Compound & Case & Method & Remark & Mean back-bond ICOHP before the modification step for surface magnesium that takes up 1 added F (only bonds to fluorine and oxygen that remain intact) [eV] & Bond-averaged ICOHP after surface treatment for the surviving backbonds to F and O of a surface Mg atom with 1 newly attached F [eV] \\
\hline
fluorinated MgO(111), with 13.1 bridging F per nm², after adsorbing 6.6 HF per nm² & 0.92 nm² cell & r²SCAN+rVV10 & a rebuilt layer, which a real surface needn't reach; from a provisional projection & -1.37 & -1.40 \\